Computed values

With r²SCAN, we obtain for ordered Mg<sub>0.5</sub>Cd<sub>0.5</sub>Te (Pmc2<sub>1</sub>) a lowest optical phonon at the zone centre (negative if imaginary) of 29.58 cm⁻¹, a mean lattice thermal conductivity at 300 K of 4.963 W/(m K) and a mean lattice thermal conductivity at 300 K with a single isotope of each element of 5.080 W/(m K).
With WC, we obtain for MgNaAt<sub>3</sub> (P6<sub>3</sub>/mmc) (under an applied pressure of 3 GPa) a calculated band gap of 1.21 eV.
Calculations on tetragonal BaTiN2 (P4/nmm) with optPBE-vdW yield a calculated band gap of 0.71 eV.
With vdW-DF2, we obtain for Au<sub>2</sub>LaSi<sub>2</sub> (I4/mmm) a formation energy of -0.45 eV per atom.
With PBEsol, we obtain for ZrAl<sub>2</sub>O<sub>5</sub> (Cmcm) (-0.5% (001) biaxial strain) a static dielectric constant of 51.3.
With PET-MAD-S 1.6 (machine-learned potential), we obtain for Li3BiS4 (I-42m) a volume of 22.5 Å³ per atom.
With r²SCAN, we obtain for YScIn2N4 (I-4m2) an electron effective mass of 0.21 electron masses.
With r²SCAN, we obtain for TiLi<sub>2</sub>K<sub>2</sub>Se<sub>4</sub> (C222) a hole mass (harmonic mean over directions) of 0.889 m_e.